Simulation summary

formula	system	theory	remark	result
reaction [WO₃(C₂H₄NO₂)(OH)]²⁻ + C₂H₅NO₂ ⇌ [WO₃(C₂H₄NO₂)₂]²⁻ + H₂O in aqueous solution	ligand, in any protonation state: glycinate	PBE0-D3(BJ)/SMD//B3LYP-D4 with no outer waters	not checked against measurements, and ωB97M-V/SMD's mean absolute error on binding constants is 9.3 log units	log K at 25 °C 3.5
reaction of [TaO(OH)₄(H₂O)]⁻ with C₂H₅NO₂ in water to give [TaO(C₂H₄NO₂)(OH)₃]⁻ and 2 H₂O	ligand, in any protonation state: acetohydroxamate	ωB97M-V/SMD//B3LYP-D4 with 12 explicit outer waters	not checked against measurements, and ωB97M-V/SMD's mean absolute error on binding constants is 2.5 log units	log K at 25 °C 6.1; ΔrG⦵(25 °C) -35.0 kJ mol⁻¹
aqueous 1:1 reaction between [Hf(C₃H₂O₄)(OH)₄]²⁻ and neutral C₃H₄O₄ yielding [Hf(C₃H₂O₄)₂(OH)₂]²⁻ with loss of 2 H₂O	ligand, in any protonation state: malonate	ωB97M-V/SMD//B3LYP-D4 with no outer waters	not checked against measurements, and ωB97M-V/SMD's mean absolute error on binding constants is 9.3 log units	log K at 25 °C 15.0; ΔrG⦵(25 °C) -85.9 kJ mol⁻¹
conversion of [Ge(HPO₄)(OH)₃]⁻ and H₃PO₄ into [Ge(H₂PO₄)₂(OH)₃]⁻ in water	ligand, in any protonation state: phosphate	PBE0-D3(BJ)/SMD//B3LYP-D4 with no outer waters	not checked against measurements, and ωB97M-V/SMD's mean absolute error on binding constants is 9.3 log units	log K at 25 °C 2.9